First-principles data

Formula; Symmetry; System; Theory; Remark; Result
SiH2CH3(ads) → SiHCH3(ads) + H(ads) on the Cu(111) surface; -; -; harmonic transition-state theory on rev-vdW-DF2; this method missed its lab check on barriers; "log10 k_fwd (s⁻¹) at 200 °C 10.3; log10 k_fwd (s⁻¹) at 300 °C 10.8; log10 k_fwd (s⁻¹) at 400 °C 11.1; base-10 logarithm of the per-site reverse rate constant in s⁻¹ at 300 °C and unit coverages 11.1"
Ru(chd)(CO)3 adsorbed on Al-terminated RuAl(100) precovered with 14.9 Al per nm²; -; 1.61 nm² cell, chd: 1,3-cyclohexadiene; RPBE//rev-vdW-DF2; "the same calculation in rev-vdW-DF2 missed its lab check on clean surfaces; the surface itself rearranges; the layer is metastable; it binds differently on the clean surface"; adsorption energy relative to that on the clean surface (positive = destabilized) 0.28 eV
TiN (100), bare; -; "reaction Hf(NMe2)4 → C8H23HfN4* + H* (by C-H scission, on the surface's metal atoms; Hf(NMe2)4 = tetrakis(dimethylamido)hafnium) at a full inhibitor layer of bis(dimethylamino)dimethylsilane (bound by SiMe2(NMe2)2 → SiC4H12N* + C2H6N*; 1.1 per nm²), less one molecule per cell,, at a gas pressure of 10 Pa, in a 1.78 nm² simulation cell"; transition-state theory on optB88-vdW//r²SCAN+rVV10; "not checked against measurements; no path to this product was searched; with estimated vibrations"; "log10(r_net / s⁻¹) per site at 150 °C, competing reactions neglected -16.4; log10(r_net / s⁻¹) per site at 250 °C, competing reactions neglected -10.8; log10(r_net / s⁻¹) per site at 350 °C, competing reactions neglected -7.0"
O-site N dopant in low-density a-InGaZnO4 (5.24 g/cc); -; oxygen position formerly bound to one gallium (1.82 Å) and two indium atoms (2.15, 2.19 Å); DD-PBE0; "a learned potential made the glass; not checked against measurements, and a related check on crystals missed; one site in one model"; "energy of reaction of ½N2 with the oxygen vacancy of charge 0 to give a filled site of charge -1 (Fermi level at the bottom of the conduction band, negative if energetically favourable) -0.06 eV; energy of reaction of ½N2 with the oxygen vacancy of charge +2 to give a filled site of charge -1 (Fermi level at the bottom of the conduction band, negative if energetically favourable) -1.92 eV"
the reaction NbCl5* + SiCl3* → NbCl4* + SiCl4* on Si-terminated NbSi2(10-12); -; -; r²SCAN+rVV10//rev-vdW-DF2; this method puts whole depositions too far uphill; reaction energy with each species adsorbed separately 0.37 eV
zinc-blende AlAs; F-43m; P on Al's site, neutral; HSE06 (partly with r²SCAN force constants) + T-matrix and Boltzmann transport; "the same calculation in r2SCAN missed its lab check; from a small supercell, whose images affect the defect strongly; the force constants are rough"; "lattice contribution to the thermal conductivity at 300 K with 1 × 10¹⁷ defects per cm³ 98.8 W/(m K); κ_lat(300 K) at a defect concentration of 1×10¹⁸ cm⁻³ 90.5 W/(m K); phonon contribution to the thermal conductivity at 300 K with 1 × 10¹⁹ defects per cm³ 62.6 W/(m K); κph (T = 300 K, N_def = 1 × 10²⁰ cm⁻³) 25.0 W/(m K); lattice part of the thermal conductivity at 300 K with 1 × 10²¹ defects per cm³ 7.02 W/(m K)"
wz-ZnO:Li,In with 8.33% Li and 8.33% In as percentages of all cation sites; -; no applied stress, one SQS realization with cell contents Zn40Li4In4O48, uniformly poled (one domain); DFT-LDA; "not checked against measurements; the gap is narrow, which makes responses unsure"; "e33 1.29 C/m²; e31 -0.77 C/m²; e15 -0.54 C/m²; effective piezoelectric stress coefficient e31,f of a clamped film -1.51 C/m²"
gaseous Ru(CO)4(N2); -; name: tetracarbonyl(dinitrogen)ruthenium; ωB97X-D3(BJ); -; "min. Ru-C distance (centre to ligand) 1.881 Å; max. central atom-ligand distance d(Ru-C) 1.953 Å; distance from central Ru to ligand N 2.073 Å; smallest ∠(C–Ru–C) 90 degrees; largest angle subtended at Ru by two C atoms 120 degrees; min ∠C-Ru-N 90 degrees"